First-principles data

Ruddlesden-Popper Sr5Ti4O13 with 2 K for Sr and 2 Ta for Ti in 2 formula units, lowest arrangement found, stress-free, space group C2 / r2SCAN+rVV10 (remark: not checked against measurements) / avg. bond distance for Ta 1.973 Å / shortest bond distance involving tantalum 1.881 Å / effective number of nearest neighbors around Ta 5.8 / maximum atomic displacement of Ta relative to its ideal position 0.14 Å / maximum atomic displacement of O relative to its ideal position 0.33 Å